DFT results

DFT-PBEsol run on V5Ga2Si in I4/mcm finished: enthalpy of formation = -0.31 eV atom⁻¹